Within r2SCAN meta-GGA, PtNi4La2Ge3 (P-4m2) is found to have a mean Bader basin volume (La) of 20.3 Å³, a mean Bader basin volume (Ni) of 14.2 Å³, a mean Bader basin volume (Pt) of 21.1 Å³ and a mean Bader basin volume (Ge) of 17.8 Å³. Within r²SCAN+rVV10, C13H16N2O3Pd (P-1) is found to have a mean Bader basin volume (N) of 16.0 Å³, a mean Bader basin volume (H) of 5.9 Å³, a mean Bader basin volume (Pd) of 18.9 Å³, a mean Bader basin volume (C) of 9.3 Å³ and a mean Bader basin volume (O) of 15.7 Å³. scandium monochloride (R-3m) was studied in r²SCAN+rVV10, where its mean Bader basin volume (Sc) equals 18.8 Å³ and its mean Bader basin volume (Cl) equals 27.0 Å³. Within r²SCAN+rVV10, IrBa2 (C2/m) is found to have a mean Bader basin volume (Ba) of 40.9 Å³ and a mean Bader basin volume (Ir) of 36.9 Å³. Within r2SCAN meta-GGA, NiHf4Ge (I422) is found to have a mean Bader basin volume (Hf) of 18.1 Å³, a mean Bader basin volume (Ni) of 18.0 Å³ and a mean Bader basin volume (Ge) of 21.2 Å³. MnMoNb2 (Pmma) was studied in r2SCAN meta-GGA, where its mean Bader basin volume (Nb) equals 15.5 Å³, its mean Bader basin volume (Mo) equals 18.2 Å³ and its mean Bader basin volume (Mn) equals 15.0 Å³. Sn2GaSr8 (C2/m) was studied in r2SCAN meta-GGA, where its mean Bader basin volume (Sr) equals 29.0 Å³, its mean Bader basin volume (Ga) equals 72.5 Å³ and its mean Bader basin volume (Sn) equals 67.6 Å³. sodium superoxide (Pnnm) was studied in r2SCAN meta-GGA, where its mean Bader basin volume (Na) equals 8.3 Å³ and its mean Bader basin volume (O) equals 15.6 Å³.